r2SCAN predicts that Ti2Hf2Cu3Li5O12 [C2, No. 5] has a shear modulus of 48 GPa and a Young's modulus of 122 GPa. r2SCAN predicts that GeB3 [Imma] has a shear modulus of 132 GPa and a Young's modulus of 308 GPa.